First-principles data

crystal & symmetry & case & experiment & theory & remark & result \\
\hline
1T-hafnium ditelluride & P-3m1 & Fe atom occupying a Hf lattice site, 1 in 9 & - & r2SCAN+rVV10 & - & substitution energy 3.4 eV \\
IrRh2Ni2Al5 intermetallic & P4/mmm & (110) surface plane, 4.2 Å film & - & DFT-PBEsol & - & work function Φ 4.9 eV \\
titanium molybdenum silicide (TiMoSi4) & C2/m & (001) surface plane, 7.1 Å film & - & DFT-HSE06 & - & density of states within about 0.2 eV of the Fermi energy 0.410 states/eV per atom \\
gallium antimonide-I & - & Ta atom occupying a Ga lattice site, 3.7% Ta & - & DFT-r2SCAN & - & cell parameter a 6.144 angstrom; avg. dopant–NN distance (4 neighbors) 2.720 angstrom; lattice volume change on a per-atom basis 0.602 % \\
YZr2Ga intermetallic & Cmcm & (001) surface plane, 8.3 Å film & - & DFT (LDA) & - & density of states within about 0.2 eV of the Fermi energy 1.231 states/eV per atom \\
NbCu2 intermetallic & P63/mmc & (10-10) surface plane, 4.2 Å film & - & DFT-r2SCAN & - & surface energy σ 1.9 J/m2 \\
TiVMoCo intermetallic & P4mm & (110) surface plane, 6.4 Å film & - & DFT (LDA) & - & work function Φ 4.8 eV \\
molybdenum tungsten nitride (Mo7WN8) & C2/m & - & - & DFT-r2SCAN & - & density of states within about 0.4 eV of the Fermi energy 0.368 states/eV per atom; energy of mixing ΔE_mix (reference states: MoN and WN, both in space group P63/mmc) 8.223 meV atom⁻¹ \\
rubidium chromium selenide (RbCrSe2) & P-3m1 & - & - & DFT-r2SCAN & - & magnetic moment 0.8 μ_B/atom \\
Ta3Mo2 intermetallic & I4/mmm & Mn atom occupying a Mo lattice site, 1 in 10 & - & DFT-PBEsol & - & substitution energy 0.0 eV \\
CdGaNO & Pca21 & - & - & SOGGA & - & CBM effective mass 0.11 m_e \\
BaLaBi intermetallic & I4/mmm & (100) surface plane, 7.4 Å film & - & DFT-r2SCAN & - & theoretical E_g 0.0 eV \\
BaZnSn2 intermetallic & Cmcm & (001) surface plane, 9.5 Å film & - & PET-MAD-S 1.6 (machine-learned potential) & - & surface energy σ 0.6 J/m2 \\
tetragonal cerium dicarbide(110) surface & I4/mmm & 7.9 Å film & - & DFT-r2SCAN & doubtful: the average over energy may be far from the value at the Fermi level itself, and can even change the other way & density of states within about 0.2 eV of the Fermi energy 1.805 states/eV per atom \\
Fe4ZnGa & C2/m & (010) surface, 4.0 Å film & - & DFT-r2SCAN & - & work function Φ 4.6 eV \\
MnCoP6 & C2/m & neutral P-on-Co antisite, 32-atom cell & - & DFT-r2SCAN & - & density of states within about 0.4 eV of the Fermi energy 0.232 states/eV per atom; near-E_F spin polarization -88.33 %; total magnetic moment per cell 5.969 μB; maximum spin magnetic moment on a single atom 2.060 μB \\
HfTi3Ga2 intermetallic & Pmc21 & neutral Ga vacancy (next to 1 Hf and 8 Ti), 24-atom cell, from the pure elements & - & DFT-PBEsol & - & E_f 2.7 eV \\
ZrGeO4 & C2/c & - & - & SG4 & - & theoretical largest spacing between adjacent energy levels near the Fermi level 3.948 eV; theoretical energy gap between occupied and unoccupied states 3.948 eV \\
manganese titanium sulfide (Mn2TiS4) & Cm & - & - & DFT-r2SCAN & doubtful & heat of formation -1.2 eV/atom \\
platinum nickel telluride (Pt2NiTe6) & P-31m & - & - & DFT-HSE06 & doubtful: it includes the strain energy of another functional's geometry & heat of formation -0.4 eV/atom \\
yttrium bismuth oxide (Y2BiO2) & I4/mmm & Se atom occupying an O lattice site, 1 in 10 & - & DFT-HSE06 & doubtful: it includes the strain energy of another functional's geometry & substitution energy 5.8 eV \\
NiSe2 (nickel diselenide) & I41/amd & - & NiSe2 (penroseite, Pa-3): density = 6.7 g/cm³ (from X-ray cell) & DFT-r2SCAN & - & cell parameter a 6.983 angstrom; unit-cell parameter c 9.874 angstrom; ρ 5.977 g cm⁻³; nearest-neighbor distance averaged over all atoms 2.378 angstrom; shortest interatomic distance d_min 2.378 angstrom \\
lanthanum iridium germanide (LaIrGe) & P63/mmc & - & - & DFT-HSE06 & - & density of states within about 0.2 eV of the Fermi energy 0.619 states/eV per atom \\
CdAt2 & R-3m & two-dimensional structure, 1 layer & - & r2SCAN+rVV10 & - & IP 6.0 eV \\